Simulation summary

Crystal & Symmetry & Theory & Result \\
\hline
ThGeO$_{4}$ (thorium germanate) & I4$_{1}$/a, #88 & r²SCAN & magnetization M 0.0 μB/atom \\
sodium indium tin oxide NaInSnO$_{4}$ & P4$_{1}$22, #91 & HSE & theoretical bandgap energy 3.6 eV \\
rhombohedral perovskite BiAlO$_{3}$ & - & HSE & theoretical bandgap energy 4.0 eV \\
HoCCl6 & P-1 & r²SCAN+rVV10 & ρ 3.34 g/cm3; energy relative to the most stable decomposition products 13 meV atom⁻¹ \\